Computed values

We ran HSE06 ΔSCF on r2SCAN+rVV10 geometries on a C atom (in C5H7O2; bonded to 3 H and C; C-C 1.50 Å) of reacted acetylacetone (enol) (split into C5H7O2 (on Hf) and H (on O)) on hydroxylated (-111) facet of m-HfO2 bearing 2.3 terminal and 2.3 bridging OH groups plus 2.3 adsorbed H2O per nm² (surface coverage 0.76 nm⁻²) (remark: not checked against measurements; other products may be lower) and found that its carbon 1s core-electron binding energy shift (ΔCEBE) relative to the C site bonded to 3 H and one C in gaseous H(acac), 1.49 Å from its non-hydrogen neighbor is -0.83 eV. When a substitutional vanadium impurity at the zinc site in cubic ZnS (spin magnetic moments of 2 and 3 μB in charge states +1 and 0, respectively) is calculated with DFT-r2SCAN (remark: from an extrapolated curve; such barriers missed their lab check, and real ones can be far lower), the classical e⁻ capture barrier (CCD curve crossing, q_initial = +1) is 0.39 eV. When interstitial S in the Rh(110) subsurface (energetically most favourable site up to 2.15 Å into the slab, at 1.6 S atoms per square nanometre) is calculated with r2SCAN+rVV10 on rescaled rev-vdW-DF2 geometries (remark: the same calculation in rev-vdW-DF2 missed its lab check on pure metals; a host atom moved far off its site), the absorption energy (S referenced to gas-phase H2S − H2, negative = exothermic) is 0.85 eV and the energy relative to the adsorbed state S* is 3.40 eV. When boron at an interstitial site in ordered In0.5Al0.5P in P-4m2, tetragonal is calculated with DD-RSH-CAM (remark: a lower state may be missing; this method missed its lab check), the (+3/+1) level relative to the valence band maximum is 0.55 eV and the (+3/+1) level's depth below the conduction band minimum is 1.83 eV. When a defect pair of a substitutional scandium impurity at the zirconium site and a missing oxygen atom in monoclinic ZrO2 (lowest-energy configuration for each charge state) is calculated with DFT-HSE06 (remark: not checked against measurements), the lowest principal elastic dipole moment at charge -1 and E_F = E_v (positive sign: defect expands the lattice) is -4.8 eV, the intermediate principal double-force moment of the defect (elastic dipole, positive = expansive), charge -1, Fermi level at the top of the valence band is -1.7 eV and the largest elastic dipole eigenvalue at charge -1, Fermi energy at the valence-band maximum (positive if the lattice expands) is 2.5 eV. We ran ωB97M-V/C-PCM//B3LYP-D4 on the breaking of the silicon–germanium bond of SiH2(GeH3)-GeH3, a cluster mimicking SiGe, by the F⁻ anion with the NH4⁺ cation in water (3 more waters included explicitly, 1 mol dm⁻³ etchant with its components already associated, proceeds associatively) (remark: this method missed its lab check; the change with temperature is unreliable; ωB97M-V's barriers for Ge and SiGe are far above those from measured etch rates) and found that its decadic logarithm of the Eyring–Polanyi rate per bond in s⁻¹ at 80 °C with the pre-formed etchant complex at 1 mol dm⁻³ is -0.4. We ran transition-state theory with Eckart tunneling on r2SCAN-D4//ωB97X-D3(BJ) on the gas-phase ligand-exchange reaction RhCl3 + SiH2I2 → RhCl2I + SiH2ClI (remark: not checked against measurements; a ground state's spin is unsure; needs a change of spin, so may be far slower; overstated, as the saddle lies below the reactants) and found that its base-10 logarithm of the bimolecular rate constant in cm³ molecule⁻¹ s⁻¹ for the singlet path at 100 °C in the high-pressure limit is -10.0, its base-10 logarithm of the bimolecular rate constant in cm³ molecule⁻¹ s⁻¹ for the singlet path at 200 °C in the high-pressure limit is -11.0, its base-10 logarithm of the bimolecular rate constant in cm³ molecule⁻¹ s⁻¹ for the singlet path at 300 °C in the high-pressure limit is -11.8 and its base-10 logarithm of the bimolecular rate constant in cm³ molecule⁻¹ s⁻¹ for the singlet path at 400 °C in the high-pressure limit is -12.3. When the etch step (*Ge)2(*GeH)Si(OH) + H2O(g) → (*Ge)(*GeH)Si(OH)2 + *GeH (H2O breaking the Si-Ge back bond) on Si0.5Ge0.5(100) with each Si–Ge dimer capped by OH at Si and H at Ge, alternating sides along the row (attack on the 2.39 Å bond of the Si with pre-reaction bonds to O (1.66 Å) and Ge (2.38, 2.39, 2.46 Å), in a cell of 1.22 nm²) is calculated with transition-state theory on rev-vdW-DF2//r2SCAN+rVV10 (remark: r2SCAN+rVV10 missed its lab check on barriers; one random arrangement of the alloy), the log10 of the forward rate per vacant site (s⁻¹) from the gas at a reactant partial pressure of 1 Torr and 25 °C is -12.5, the log10 of the forward rate per vacant site (s⁻¹) from the gas at a reactant partial pressure of 1 Torr and 250 °C is -6.5, the log10 of the forward rate per vacant site (s⁻¹) from the gas at a reactant partial pressure of 1 Torr and 600 °C is -3.3, the log₁₀ of the surface reaction rate constant k (s⁻¹) from the adsorbed state at 25 °C is -11.5, the log₁₀ of the surface reaction rate constant k (s⁻¹) from the adsorbed state at 250 °C is -1.6 and the log₁₀ of the surface reaction rate constant k (s⁻¹) from the adsorbed state at 600 °C is 3.6.